An O atom (neighbours Ga at 1.87 Å (which has 4 O), Ga at 1.99 Å (5 O), In at 2.06 Å (4 O); 3.91 Å from the defect) at an O vacancy (charge 0; the missing O was bonded to 3 Ga; nearest metals Ga at 1.4 Å, Ga at 1.9 Å, Ga at 2.3 Å, In at 3.4 Å and Ga at 3.7 Å) in a-InGaO (In:Ga = 1:1) was studied in LAK on r2SCAN geometries (remark: such values missed their lab check; a learned potential made the glass), where its ¹⁷O quadrupole coupling constant (C_Q) equals 4.97 MHz and its η_Q equals 0.36.
Within HSE06 on r2SCAN geometries, an O atom (bonded to 2 In and 2 Zn; 3.36 Å from the defect) at an O vacancy with one H 2.6 Å away (charge -1; as H on metal; the missing O was bonded to 2 In and 2 Zn; the metals nearest to the vacant site are In at 1.6 Å, In at 1.9 Å, Zn at 2.6 Å, Zn at 2.7 Å and Zn at 2.9 Å) in amorphous indium gallium zinc oxide with an atomic ratio of In:Ga:Zn = 5:1:6 (remark: such values missed their lab check; a learned potential made the glass; it may ionize in a larger cell; metals trap two of the electrons, and in HSE06 such forms are almost never as stable as charge +1) is found to have a ¹⁷O quadrupole coupling constant (C_Q) of -2.59 MHz.